Simulation summary

Q: What does r²SCAN give for Li$_3$Cr$_2$MoO$_6$ in C2/m, no. 12?
A: The average volume per atom is 9.0 A^3/atom.